Crystal, System, Theory, Remark, "Arrhenius activation energy at 250 °C, relative to the adsorbed state [eV]", "log10 of the first-order rate constant for reaction of the adsorbed species, in s⁻¹, at 250 °C", log10 of the reverse rate constant in s⁻¹ at 250 °C, log10 of the fraction of impinging molecules that react at 250 °C
"methylated amorphous SiO2 (a model of SiOCH), with 2.8 Si-CH3 and 1.4 OH per nm²", "reaction O-H* + SiMe3Cl → O-SiMe3* + HCl (SiMe3Cl = chlorotrimethylsilane), 1.45 nm² cell, gas at 10 Pa", transition-state theory on optB88-vdW//r²SCAN+rVV10, r2SCAN+rVV10 missed its lab check on sticking probabilities; one patch of a glass that a learned potential made; the slab may have a lower form, 1.33, -1.1, -2.3, -10.9